HSE06 hybrid DFT predicts that a neutral W antisite on the Hf site (W_Hf) (site 1 of 2) in Hf2WIrO8 (space group Cmm2) (pure-element reservoirs, 24-atom supercell) (remark: doubtful: it includes the strain energy of another functional's geometry) has a formation energy of 6.42 eV.
SevenNet-0+D3(BJ) (machine-learned potential) predicts that the MgOsO4 (010) surface (space group Cmmm) (6.5 Å thick layer) has an E_surf of 0.67 J/m².
PET-OMat-S (machine-learned potential) predicts that the V2Ni3 (001) surface (space group Cmcm) (4.1 Å thick layer) has an E_surf of 2.29 J/m².
r2SCAN meta-GGA predicts that HfTi3Ni4Ga2Bi2 (space group C2) has a heat of formation of -0.48 eV atom⁻¹.